First-principles data

Task: estimate the DFT (PBEsol) result for Al5AsP4 (space group I-4m2, #119).
Answer: lattice constant a 3.902 Å and lattice constant c 27.58 Å